Calculated properties

titanium mononitride, complex formed by a sulfur dopant on a nitrogen site and a vacancy on the nitrogen sublattice, in the lowest form on its migration path by RPBE (remark: a rival form or path lies close; not checked against measurements) -> relaxation volume 11.4 Å³
khatyrkite (copper dialuminide), r2SCAN structure by LAK + Boltzmann transport with a constant relaxation time (remark: the same calculation in r2SCAN missed its lab check on Hall coefficients for a constant mean free path; a component's sign depends on the scattering that is assumed) -> ordinary weak-field Hall coefficient at 295 K (negative if electron-like) (field along a) 0.833 ×10⁻¹⁰ m³/C, ordinary weak-field Hall coefficient at 295 K (negative if electron-like) (field along c) -0.031 ×10⁻¹⁰ m³/C, ordinary weak-field Hall coefficient at 295 K (negative if electron-like) (averaged over directions) 0.545 ×10⁻¹⁰ m³/C
Te adatom on free-standing monolayer 2H-MoTe₂ by r²SCAN+rVV10 (remark: not checked against measurements) -> formation energy when neutral (from solid Te) 1.15 eV, formation energy when neutral (Mo-rich) 1.48 eV, formation energy when neutral (Te-rich) 1.15 eV
SiBr2 adsorbed on Mo(111) by detailed balance with unit sticking on rev-vdW-DF2 (remark: this method missed its lab check on binding energies) -> log10 of the desorption rate constant in s⁻¹ (200 °C) -21.8, log10 of the desorption rate constant in s⁻¹ (300 °C) -15.1, log10 of the desorption rate constant in s⁻¹ (400 °C) -10.4
orthorhombic SrPtIn₂ [Cmcm], r2SCAN structure, axes a < c < b by LAK + Boltzmann transport with a constant mean free path (remark: the same calculation in r2SCAN missed its lab check) -> apparent carrier density from the size of the mean Hall coefficient at 295 K 3.02 ×10²² cm⁻³, Hall mobility at 295 K per nm of mean free path 1.10 cm²/(V s)
excess Be atom in non-crystalline Ta₃₆Si₁₄N₅₀, relaxed from the largest voids, mean over sites by r²SCAN (remark: this method missed its lab check; a learned potential made the glass; some hops end in hardly any well; the glass settled further at some sites; single hops understate the barrier to diffusion) -> barrier of the easiest single hop 0.92 eV, solution energy at the easiest hop's saddle (against bulk Be) 0.38 eV
bond cleavage in MoO(NH)(OH)Cl₂* yielding MoO(NH)(OH)Cl* and Cl* on the Mo/N-terminated (001) facet of β-phase Mo₂N by r²SCAN+rVV10//rev-vdW-DF2 (remark: the same calculation in rev-vdW-DF2 missed its lab check) -> activation barrier from the adsorbed reactant 0.05 eV
tetragonal LaNiBN [P4/nmm], r2SCAN structure by r²SCAN+SOC -> mean Fermi velocity 5.28 ×10⁵ m/s